Crystal, System, Theory, Remark, Result
substitutional Sb impurity at a lattice site 1.8 Å beneath the (100) surface of Ir, -, RPBE on rescaled rev-vdW-DF2 geometries, "the same calculation in rev-vdW-DF2 missed its lab check on pure metals; the real surface reconstructs, unlike this one; metastable, as the impurity lies over 1 eV lower away from the site", "ΔE_sub (Sb from SbH3(g) − 3/2 H2(g), Ir to Ir(s)) 0.23 eV; energy change on moving the impurity to this site from an equivalent site 3.8 Å below the surface -0.07 eV"
substitutional Zr impurity at a lattice site 4.2 Å beneath the (0001) surface of Ru, -, BEEF-vdW on rescaled rev-vdW-DF2 geometries, the same calculation in rev-vdW-DF2 missed its lab check on pure metals, Zr_Ru defect formation energy with chemical potentials from solid Zr and solid Ru -0.33 eV
substitutional Sb impurity at a lattice site 2.2 Å beneath the (110) surface of W, -, rev-vdW-DF2, this method missed its lab check on pure metals, "ΔE_sub (Sb from SbH3(g) − 3/2 H2(g), W to W(s)) 0.89 eV; energy change on moving the impurity to this site from an equivalent site 4.4 Å below the surface 0.19 eV"
As_Mo defect 2.4 Å beneath the Si-terminated hexagonal MoSi2(10-11) surface, -, rev-vdW-DF2, "this method missed its lab check on pure metals; metastable, as a structure with a displaced host atom lies over 1 eV lower", "ΔE_sub (As from AsH3(g) − 3/2 H2(g), Mo to Mo(s)) 2.99 eV; energy change on moving the impurity to this site from an equivalent site 4.6 Å below the surface -0.83 eV"
Mg in place of one Si atom 2.5 Å below the Ni/Si-terminated NiSi(111) surface, axes b < a < c, r2SCAN+rVV10 on rescaled rev-vdW-DF2 geometries, the same calculation in rev-vdW-DF2 missed its lab check on pure metals, Mg_Si defect formation energy with chemical potentials from solid Mg and solid Si 0.74 eV; energy change on moving the impurity to this site from an equivalent site 4.9 Å below the surface 0.04 eV
C substituting for one Al atom at a depth of 4.0 Å in Al-terminated Al3Ti(110), C displaced from the lattice site after relaxation, rev-vdW-DF2, this method missed its lab check on pure metals, "C-on-Al formation energy E_form (chemical potentials: gas-phase CH4 − 2 H2 for C, elemental solid for Al) 3.13 eV"
I in place of one Ru atom 1.3 Å below the Al-terminated RuAl(100) surface, -, rev-vdW-DF2, "this method missed its lab check on pure metals; metastable, as the impurity lies over 1 eV lower away from the site", "substitution energy ΔE_sub (I source: HI gas minus 0.5 H2, Ru sink: solid Ru) 4.50 eV; energy change on moving the impurity to this site from an equivalent site 4.3 Å below the surface 0.83 eV"
substitutional Sn on one Si site 0.6 Å below the Si-terminated C54-TiSi2(111) surface, indices refer to a cell with a < b < c, r2SCAN+rVV10 on rescaled rev-vdW-DF2 geometries, the same calculation in rev-vdW-DF2 missed its lab check on pure metals; the clean surface is partly reconstructed, "energy change on replacing one silicon atom with tin (source: solid α-tin, sink: solid silicon) 0.16 eV; energy change on moving the impurity to this site from an equivalent site 4.4 Å below the surface -1.19 eV"
substitutional Ta impurity at a lattice site 1.8 Å beneath the (100) surface of Cu, -, BEEF-vdW on rescaled rev-vdW-DF2 geometries, the same calculation in rev-vdW-DF2 missed its lab check on pure metals, Ta_Cu defect formation energy with chemical potentials from solid Ta and solid Cu 1.12 eV; energy change on moving the impurity to this site from an equivalent site 5.4 Å below the surface -0.05 eV
S in place of one Si atom 3.1 Å below the Ni-terminated δ-Ni2Si(100) surface, axes b < a < c, RPBE on rescaled rev-vdW-DF2 geometries, the same calculation in rev-vdW-DF2 missed its lab check on pure metals; the clean slab may be magnetic, "reaction energy for substituting S for Si, consuming H2S(g) and releasing H2(g) and Si(s) 1.97 eV"
Si_Ta defect 4.0 Å beneath the Al-terminated (110) surface of Al3Ta, Si displaced from the lattice site after relaxation, RPBE on rescaled rev-vdW-DF2 geometries, the same calculation in rev-vdW-DF2 missed its lab check on pure metals, Si_Ta defect formation energy with chemical potentials from solid Si and solid Ta 2.25 eV
single Ta-for-W substitution 3.1 Å under the terminating Si plane of tetragonal WSi2(112), -, rev-vdW-DF2, this method missed its lab check on pure metals, Ta_W defect formation energy with chemical potentials from solid Ta and solid W -0.10 eV; energy change on moving the impurity to this site from an equivalent site 5.1 Å below the surface -0.02 eV
Ni in place of one Co atom 0.9 Å below the Co/Si-terminated CoSi(100) surface, -, r2SCAN+rVV10 on rescaled rev-vdW-DF2 geometries, the same calculation in rev-vdW-DF2 missed its lab check on pure metals; the slab may have a lower magnetic state; the clean slab may be magnetic, "substitution energy (Ni taken from ferromagnetic solid Ni, Co returned to ferromagnetic solid Co) -0.17 eV"
Si in place of one Rh atom 2.3 Å below the Al/Rh-terminated RhAl(110) surface, -, BEEF-vdW on rescaled rev-vdW-DF2 geometries, "the same calculation in rev-vdW-DF2 missed its lab check on pure metals; metastable, as a structure with a displaced host atom lies lower", Si_Rh defect formation energy with chemical potentials from solid Si and solid Rh 2.70 eV; energy change on moving the impurity to this site from an equivalent site 4.3 Å below the surface -0.78 eV
Al in place of one Mo atom 2.3 Å below the stepped Mo(321) surface, -, RPBE on rescaled rev-vdW-DF2 geometries, the same calculation in rev-vdW-DF2 missed its lab check on pure metals, Al_Mo defect formation energy with chemical potentials from solid Al and solid Mo -0.46 eV; energy change on moving the impurity to this site from an equivalent site 4.0 Å below the surface 0.04 eV
substitutional C at a lattice site 4.0 Å below the ferromagnetic Ni(111) surface, C displaced from the lattice site after relaxation, rev-vdW-DF2, this method missed its lab check on pure metals, substitution energy E_sub with μ_C = E(CH4) − 2 E(H2) in the gas phase and μ_Ni from FM bulk Ni 3.13 eV